First-principles data

Crystal; Case; Method; Remark; Result
amorphous In-Ga oxide (In:Ga = 1:5); O atom (of those within 4 Å) whose 1s level changes most at an O vacancy (charge +2); LAK with a full core hole on r²SCAN geometries; "such values missed their lab check; a learned potential made the glass; some sites aren't minima in HSE06; most sites include a lasting rearrangement of the glass"; "onset energy E_onset of the O K absorption edge at 0.25 Mb (average of 38 site values, 1 eV broadening, calibrated against the measured ZnO peak) 532.34 eV; lower end of the range of oxygen K-edge onsets across 38 sites (defined at 0.25 Mb, 1 eV spectral broadening, energy axis calibrated with the measured ZnO peak) 529.85 eV; highest O K-edge XAS onset energy among 38 sites (at a cross section of 0.25 Mb, broadened by 1 eV, aligned to the experimental ZnO peak) 533.38 eV; O K-edge onset std. dev. (1σ, 38 sites) 0.63 eV; arithmetic mean of the oxygen K-edge onsets of the 4 sites whose bonding environment is 2 Ga (defined at 0.25 Mb, 1 eV spectral broadening, energy axis calibrated with the measured ZnO peak) 531.55 eV; arithmetic mean of the oxygen K-edge onsets of the 20 sites whose bonding environment is 3 Ga (defined at 0.25 Mb, 1 eV spectral broadening, energy axis calibrated with the measured ZnO peak) 532.64 eV"
melt-quenched amorphous InGaZnO4 (quench rate 3 K/ps); O atom (neighbours Ga at 1.93 Å (which has 4 O), In at 2.11 Å (5 O), In at 2.20 Å (5 O)), defect-free, melt-quenched sample 6, broadened by 1 eV, energy scale aligned to the experimental peak of ZnO; LAK with a full core hole on r²SCAN geometries; "such values missed their lab check; a learned potential made the glass"; "E_onset (O K-edge, σ = 0.25 Mb) 531.27 eV; E_centroid (O K-edge XAS, 528–548 eV) 538.47 eV; O K-edge NEXAFS peak position (1st of 5) 532.6 eV; energy of the 2nd of 5 peaks in the O K-edge XANES 535.1 eV; photon energy at the 3rd of 5 O K-edge absorption maxima 537.8 eV; energy of the 4th of 5 peaks in the oxygen K-edge X-ray absorption spectrum 539.5 eV"
amorphous indium gallium oxide with an atomic In:Ga ratio of 1:1; O atom (of those within 4 Å) whose 1s level changes most at an O vacancy (charge 0); LAK with a full core hole on r²SCAN geometries; "such values missed their lab check; a learned potential made the glass; some sites may ionize in a larger cell; some sites aren't minima in HSE06; some sites include a lasting rearrangement of the glass"; "onset energy E_onset of the O K absorption edge at 0.25 Mb (average of 32 site values, 1 eV broadening, calibrated against the measured ZnO peak) 531.65 eV; lower end of the range of oxygen K-edge onsets across 32 sites (defined at 0.25 Mb, 1 eV spectral broadening, energy axis calibrated with the measured ZnO peak) 530.31 eV; highest O K-edge XAS onset energy among 32 sites (at a cross section of 0.25 Mb, broadened by 1 eV, aligned to the experimental ZnO peak) 533.08 eV; O K-edge onset std. dev. (1σ, 32 sites) 0.63 eV; arithmetic mean of the oxygen K-edge onsets of the 5 sites whose bonding environment is 3 Ga (defined at 0.25 Mb, 1 eV spectral broadening, energy axis calibrated with the measured ZnO peak) 532.70 eV; O K-edge absorption onset averaged over the 11 sites bonded to 2 In and 1 Ga (0.25 Mb threshold, 1 eV broadening, calibrated to the measured ZnO peak) 531.21 eV"
amorphous indium zinc oxide with an atomic In:Zn ratio of 1:5; O atom (neighbours Zn at 1.90 Å (which has 4 O), Zn at 1.92 Å (4 O), Zn at 1.96 Å (4 O), In at 2.22 Å (5 O)), defect-free, melt-quenched sample 1, broadened by 1 eV, energy scale aligned to the experimental peak of ZnO; LAK with a full core hole on r²SCAN geometries; "such values missed their lab check; a learned potential made the glass"; "E_onset (O K-edge, σ = 0.25 Mb) 532.31 eV; E_centroid (O K-edge XAS, 528–548 eV) 538.57 eV; energy of the absorption maximum in the single-peaked O K-edge spectrum 534.2 eV"
amorphous indium gallium oxide with an atomic In:Ga ratio of 1:2; O atom (neighbours Ga at 1.82 Å (which has 4 O), Ga at 1.91 Å (5 O), In at 2.12 Å (6 O)), defect-free, melt-quenched sample 6, broadened by 1 eV, energy scale aligned to the experimental peak of ZnO; r²SCAN with half a core hole; "such values missed their lab check; a learned potential made the glass"; "E_onset (O K-edge, σ = 0.25 Mb) 532.06 eV; E_centroid (O K-edge XAS, 528–548 eV) 539.49 eV; O K-edge NEXAFS peak position (1st of 3) 534.6 eV; energy of the 2nd of 3 peaks in the O K-edge XANES 538.5 eV; photon energy at the 3rd of 3 O K-edge absorption maxima 541.0 eV"
amorphous In-Ga-Zn-O (In:Ga:Zn = 1:1:2); O atom (neighbours Ga at 1.82 Å (which has 4 O), Zn at 1.93 Å (5 O), In at 2.21 Å (6 O)), defect-free, melt-quenched sample 6, broadened by 1 eV, energy scale aligned to the experimental peak of ZnO; r²SCAN with half a core hole; "such values missed their lab check; a learned potential made the glass"; "E_onset (O K-edge, σ = 0.25 Mb) 531.98 eV; E_centroid (O K-edge XAS, 528–548 eV) 538.54 eV; O K-edge NEXAFS peak position (1st of 2) 534.5 eV; energy of the 2nd of 2 peaks in the O K-edge XANES 536.4 eV"
amorphous In-Ga-Zn oxide (In:Ga:Zn = 2:1:3); "O atom (neighbours Zn at 1.94 Å (which has 4 O), Ga at 2.01 Å (5 O), Zn at 2.12 Å (4 O), In at 2.33 Å (6 O); 3.14 Å from the defect) at an O vacancy (charge +2; the missing O was bonded to 2 Ga and 2 Zn; nearest metals Ga at 1.9 Å, Zn at 2.4 Å, Ga at 2.4 Å, Zn at 2.5 Å and Zn at 3.6 Å), 1 eV broadening, energy scale calibrated to ZnO's measured peak"; r²SCAN with a full core hole; "such values missed their lab check; a learned potential made the glass; includes a lasting rearrangement of the glass"; "E_onset (O K-edge, σ = 0.25 Mb) 531.84 eV; E_centroid (O K-edge XAS, 528–548 eV) 538.30 eV; O K-edge NEXAFS peak position (1st of 3) 533.5 eV; energy of the 2nd of 3 peaks in the O K-edge XANES 536.0 eV; photon energy at the 3rd of 3 O K-edge absorption maxima 544.2 eV"
Ga2O3 in the amorphous phase; O atom (neighbours Ga at 1.82 Å (which has 5 O), Ga at 1.90 Å (5 O), Ga at 1.95 Å (5 O)), defect-free, melt-quenched sample 3, broadened by 1 eV, energy scale aligned to the experimental peak of ZnO; r²SCAN with a full core hole; "such values missed their lab check; a learned potential made the glass"; "E_onset (O K-edge, σ = 0.25 Mb) 532.31 eV; E_centroid (O K-edge XAS, 528–548 eV) 539.22 eV; O K-edge NEXAFS peak position (1st of 3) 534.5 eV; energy of the 2nd of 3 peaks in the O K-edge XANES 540.4 eV; photon energy at the 3rd of 3 O K-edge absorption maxima 544.6 eV"
amorphous Ga-Zn oxide (Ga:Zn = 1:2); O atom (of those within 4 Å) whose 1s level changes most at an O vacancy (charge +2); r²SCAN with half a core hole; "such values missed their lab check; a learned potential made the glass; most sites include a lasting rearrangement of the glass"; "onset energy E_onset of the O K absorption edge at 0.25 Mb (average of 31 site values, 1 eV broadening, calibrated against the measured ZnO peak) 532.14 eV; lower end of the range of oxygen K-edge onsets across 31 sites (defined at 0.25 Mb, 1 eV spectral broadening, energy axis calibrated with the measured ZnO peak) 531.09 eV; highest O K-edge XAS onset energy among 31 sites (at a cross section of 0.25 Mb, broadened by 1 eV, aligned to the experimental ZnO peak) 533.07 eV; O K-edge onset std. dev. (1σ, 31 sites) 0.49 eV; O K-edge absorption onset averaged over the 5 sites bonded to 2 Ga and 1 Zn (0.25 Mb threshold, 1 eV broadening, calibrated to the measured ZnO peak) 532.40 eV; O K-edge absorption onset averaged over the 4 sites bonded to 2 Ga and 2 Zn (0.25 Mb threshold, 1 eV broadening, calibrated to the measured ZnO peak) 532.55 eV"
amorphous Ga-Zn oxide (Ga:Zn = 2:1); O atom (neighbours Ga at 1.81 Å (which has 4 O), Ga at 1.87 Å (4 O), Ga at 1.92 Å (5 O)), defect-free, quenched sample 7, 1 eV broadening, energy scale calibrated to ZnO's measured peak; LAK with a full core hole on r²SCAN geometries; "such values missed their lab check; a learned potential made the glass"; "E_onset (O K-edge, σ = 0.25 Mb) 532.70 eV; E_centroid (O K-edge XAS, 528–548 eV) 539.23 eV; O K-edge NEXAFS peak position (1st of 4) 534.9 eV; energy of the 2nd of 4 peaks in the O K-edge XANES 537.8 eV; photon energy at the 3rd of 4 O K-edge absorption maxima 540.7 eV; energy of the 4th of 4 peaks in the oxygen K-edge X-ray absorption spectrum 543.0 eV"
amorphous In-Ga-Zn-O (In:Ga:Zn = 2:3:1); O atom (neighbours Ga at 1.84 Å (which has 5 O), Ga at 1.86 Å (5 O), Zn at 1.94 Å (5 O)), defect-free, melt-quenched sample 1, broadened by 1 eV, energy scale aligned to the experimental peak of ZnO; r²SCAN with a full core hole; "such values missed their lab check; a learned potential made the glass"; "E_onset (O K-edge, σ = 0.25 Mb) 532.50 eV; E_centroid (O K-edge XAS, 528–548 eV) 539.03 eV; O K-edge NEXAFS peak position (1st of 3) 535.1 eV; energy of the 2nd of 3 peaks in the O K-edge XANES 540.9 eV; photon energy at the 3rd of 3 O K-edge absorption maxima 543.8 eV"
amorphous gallium zinc oxide with an atomic Ga:Zn ratio of 1:5; O atom (neighbours Ga at 1.81 Å (which has 4 O), Zn at 1.99 Å (4 O), Zn at 2.00 Å (4 O), Zn at 2.20 Å (5 O)), defect-free, melt-quenched sample 1, broadened by 1 eV, energy scale aligned to the experimental peak of ZnO; r²SCAN with half a core hole; "such values missed their lab check; a learned potential made the glass"; "E_onset (O K-edge, σ = 0.25 Mb) 532.47 eV; E_centroid (O K-edge XAS, 528–548 eV) 539.02 eV; O K-edge NEXAFS peak position (1st of 2) 537.3 eV; energy of the 2nd of 2 peaks in the O K-edge XANES 542.9 eV"
amorphous In-Ga-Zn-O (In:Ga:Zn = 5:1:6); O atom (neighbours In at 2.09 Å (which has 5 O), Zn at 2.15 Å (4 O), Zn at 2.16 Å (5 O), In at 2.26 Å (6 O)), defect-free, melt-quenched sample 5, broadened by 1 eV, energy scale aligned to the experimental peak of ZnO; r²SCAN with a full core hole; "such values missed their lab check; a learned potential made the glass"; "E_onset (O K-edge, σ = 0.25 Mb) 530.86 eV; E_centroid (O K-edge XAS, 528–548 eV) 538.12 eV; O K-edge NEXAFS peak position (1st of 4) 533.5 eV; energy of the 2nd of 4 peaks in the O K-edge XANES 538.1 eV; photon energy at the 3rd of 4 O K-edge absorption maxima 540.0 eV; energy of the 4th of 4 peaks in the oxygen K-edge X-ray absorption spectrum 544.0 eV"
amorphous indium zinc oxide with an atomic In:Zn ratio of 5:1; "O atom (neighbours Zn at 1.90 Å (which has 4 O), In at 2.05 Å (5 O), In at 2.21 Å (4 O), In at 2.38 Å (6 O); 2.36 Å from the defect) at an O vacancy (charge 0; the missing O was bonded to 3 In; nearest metals In at 1.8 Å, In at 1.9 Å, In at 2.4 Å, Zn at 3.0 Å and In at 3.8 Å), broadening of 1 eV, energy axis shifted so the ZnO peak matches experiment"; LAK with a full core hole on r²SCAN geometries; "such values missed their lab check; a learned potential made the glass"; "E_onset (O K-edge, σ = 0.25 Mb) 531.24 eV; E_centroid (O K-edge XAS, 528–548 eV) 538.30 eV; O K-edge NEXAFS peak position (1st of 2) 534.5 eV; energy of the 2nd of 2 peaks in the O K-edge XANES 538.5 eV"
amorphous gallium zinc oxide with an atomic Ga:Zn ratio of 5:1; "O atom (neighbours Ga at 1.81 Å (which has 4 O), Ga at 1.83 Å (4 O), Zn at 2.08 Å (5 O); 2.68 Å from the defect) at an O vacancy (charge 0; the missing O was bonded to 3 Ga; nearest metals Ga at 1.6 Å, Ga at 1.7 Å, Ga at 2.3 Å, Ga at 3.2 Å and Ga at 3.3 Å), broadening of 1 eV, energy axis shifted so the ZnO peak matches experiment"; LAK with a full core hole on r²SCAN geometries; "such values missed their lab check; a learned potential made the glass; includes a lasting rearrangement of the glass"; "E_onset (O K-edge, σ = 0.25 Mb) 531.95 eV; E_centroid (O K-edge XAS, 528–548 eV) 539.14 eV; O K-edge NEXAFS peak position (1st of 4) 534.5 eV; energy of the 2nd of 4 peaks in the O K-edge XANES 538.0 eV; photon energy at the 3rd of 4 O K-edge absorption maxima 540.0 eV; energy of the 4th of 4 peaks in the oxygen K-edge X-ray absorption spectrum 547.1 eV"
amorphous In-Ga-Zn-O (In:Ga:Zn = 1:4:1); O atom (neighbours Ga at 1.87 Å (which has 4 O), Zn at 2.02 Å (4 O), Ga at 2.15 Å (5 O), Zn at 2.20 Å (4 O)), defect-free, melt-quenched sample 4, broadened by 1 eV, energy scale aligned to the experimental peak of ZnO; LAK with a full core hole on r²SCAN geometries; "such values missed their lab check; a learned potential made the glass"; "E_onset (O K-edge, σ = 0.25 Mb) 532.10 eV; E_centroid (O K-edge XAS, 528–548 eV) 538.40 eV; O K-edge NEXAFS peak position (1st of 3) 534.2 eV; energy of the 2nd of 3 peaks in the O K-edge XANES 539.8 eV; photon energy at the 3rd of 3 O K-edge absorption maxima 544.7 eV"
amorphous indium zinc oxide with an atomic In:Zn ratio of 2:1; O atom (neighbours Zn at 1.94 Å (which has 4 O), In at 2.15 Å (6 O), In at 2.19 Å (6 O), In at 2.42 Å (6 O)), defect-free, melt-quenched sample 1, broadened by 1 eV, energy scale aligned to the experimental peak of ZnO; r²SCAN with half a core hole; "such values missed their lab check; a learned potential made the glass"; "E_onset (O K-edge, σ = 0.25 Mb) 531.59 eV; E_centroid (O K-edge XAS, 528–548 eV) 538.12 eV; O K-edge NEXAFS peak position (1st of 3) 533.4 eV; energy of the 2nd of 3 peaks in the O K-edge XANES 537.1 eV; photon energy at the 3rd of 3 O K-edge absorption maxima 546.0 eV"
amorphous In-Ga-Zn oxide (In:Ga:Zn = 2:1:1); "O atom (of a hydroxyl; neighbours In at 2.10 Å (which has 5 O), In at 2.17 Å (5 O), In at 2.27 Å (6 O); H at 0.997 Å; 1.0 Å from the defect) at interstitial H (charge +1; as a hydroxyl; nearest metals In at 2.4 Å, In at 2.5 Å, Ga at 2.6 Å, In at 2.8 Å and In at 3.0 Å), 1 eV broadening, energy scale calibrated to ZnO's measured peak"; LAK with a full core hole on r²SCAN geometries; "such values missed their lab check; a learned potential made the glass"; "E_onset (O K-edge, σ = 0.25 Mb) 533.77 eV; E_centroid (O K-edge XAS, 528–548 eV) 539.47 eV; O K-edge NEXAFS peak position (1st of 2) 538.0 eV; energy of the 2nd of 2 peaks in the O K-edge XANES 539.5 eV"
amorphous indium zinc oxide with an atomic In:Zn ratio of 1:3; mean spectrum of 8 random O atoms, defect-free, melt-quenched sample 5, broadened by 1 eV, energy scale aligned to the experimental peak of ZnO; r²SCAN with a full core hole; "such values missed their lab check; a learned potential made the glass"; "E_onset (O K-edge, σ = 0.25 Mb) 531.89 eV; E_centroid (O K-edge XAS, 528–548 eV) 538.56 eV; energy of the absorption maximum in the single-peaked O K-edge spectrum 534.2 eV"
amorphous indium zinc oxide with an atomic In:Zn ratio of 1:2; "O atom (neighbours Zn at 2.00 Å (which has 3 O), Zn at 2.02 Å (4 O), In at 2.11 Å (4 O), In at 2.31 Å (6 O); 2.66 Å from the defect) at an O vacancy (charge 0; the missing O was bonded to 2 In and 2 Zn; nearest metals In at 1.8 Å, Zn at 1.8 Å, Zn at 2.5 Å, In at 2.7 Å and Zn at 3.1 Å), broadening of 1 eV, energy axis shifted so the ZnO peak matches experiment"; r²SCAN with half a core hole; "such values missed their lab check; a learned potential made the glass"; "E_onset (O K-edge, σ = 0.25 Mb) 531.22 eV; E_centroid (O K-edge XAS, 528–548 eV) 538.29 eV; O K-edge NEXAFS peak position (1st of 2) 535.4 eV; energy of the 2nd of 2 peaks in the O K-edge XANES 545.7 eV"